A (110) slab of Co1 Cr1 Ti2 (Fm-3m) (slab thickness = 4.2 Å) was studied in vdW-DF-C09, where its net moment equals 0.61 μB per atom.
Within r²SCAN+rVV10, SrCo2GeN (Cmcm) is found to have a density of states within about 0.4 eV of the Fermi level of 0.530 states/eV per atom.
The (111) surface of Mn3Ir (Pm-3m) (6.2 Å film) was studied in GGA-PBEsol (remark: doubtful: the cells may be in different spin or electronic states, so their differences needn't come from the stated change), where its largest spin moment on one atom equals 1.760 μB.
Within MACE-MPA-0 (machine-learned potential), a neutral As antisite on the Mg site (As_Mg) in As2 Mg2 Pd3 (C2/m) (28-atom cell, μi = μi(pure element)) (remark: doubtful: it relaxed to a cell whose proportions differ from the given one's by over 8%) is found to have a defect formation energy of 1.19 eV.
A substitutional W impurity at the Hf site (W_Hf) in Co7 Ge6 Hf4 (Im-3m) (1 out of 8) was studied in GGA-PBEsol, where its density of states within about 0.4 eV of the Fermi level equals 0.580 states/eV per atom, its spin polarisation near the Fermi level equals 1.94 %, its net spin moment of the cell equals 1.087 μB and its largest spin moment on one atom equals 0.258 μB.
A neutral vacant P site (Va_P) (site 1 of 4) in As4 Ga3 In5 P4 (R3m) (48-atom simulation cell) was studied in LDA (remark: doubtful: the moment doesn't fit the electron count, so bands are partly filled on this k-mesh), where its net spin moment of the cell equals 0.634 μB and its largest spin moment on one atom equals 0.128 μB.
Within r²SCAN+SOC, a substitutional Mo impurity at the Ta site (Mo_Ta) (site 1 of 2) in Nb4 Ta3 (I4/mmm) (1 out of 15) (remark: doubtful: it includes the strain energy of another functional's geometry) is found to have a substitution energy of -0.29 eV.
Within r²SCAN, the (100) surface of Cs2ZnSnTe4 (I-42m) (18.0 Å film) is found to have an ionization potential of 5.34 eV.
Al2 Cu2 Te6 Zn1 (P1) was studied in HSEsol, where its calculated band gap equals 0.00 eV.
Within r²SCAN, a (100) slab of Co1 O6 Pt1 Sr2 (I4/m) (slab thickness = 7.9 Å) (remark: doubtful) is found to have a work function of 5.47 eV.
A 2D form of Hf1 Se2 Ta1 Te2 (Cm) (N = 3 layers) was studied in r²SCAN (remark: doubtful), where its work function equals 4.51 eV.
Within GGA-PBEsol, a (110) slab of Al3 Ni1 Rh2 (P4/mmm) (slab thickness = 4.2 Å) is found to have a density of states within about 0.2 eV of the Fermi level of 0.604 states/eV per atom.